DFT results

Q: What does r2SCAN+rVV10 give for CdK<sub>2</sub>RbBr<sub>5</sub> in I4/mcm?
A: The mean Bader basin volume V<sub>Bader</sub> of Rb is 29.7 Å^3, the mean Bader basin volume V<sub>Bader</sub> of K is 21.3 Å^3, the mean Bader basin volume V<sub>Bader</sub> of Cd is 20.3 Å^3 and the mean Bader basin volume V<sub>Bader</sub> of Br is 40.9 Å^3.

Q: What does r2SCAN give for Pr2MoB2O9 in P-1?
A: The mean net atomic charge of Pr from Bader analysis is 2.34 e, the mean net atomic charge of Mo from Bader analysis is 2.74 e, the mean net atomic charge of B from Bader analysis is 2.42 e and the mean net atomic charge of O from Bader analysis is -1.36 e.

Task: estimate the r2SCAN+rVV10 shifted to the HSE06 gap result for Sr<sub>3</sub>P<sub>4</sub> in Fdd2.
Answer: long-wavelength refractive index 2.92, electronic part of the relative permittivity (ε<sub>el</sub>) 8.52, refractive index at 589 nm 3.50, optical anisotropy Δn in the long-wavelength limit 0.400, birefringence at a wavelength of 589 nm 0.676 and energy at which direct absorption first reaches 1 per micrometre 1.75 eV

Q: What does HSE06 give for Ag<sub>2</sub>S<sub>3</sub> in Fdd2?
A: The calculated minimum direct band gap is 1.76 eV and the calculated band gap including spin-orbit coupling is 1.71 eV.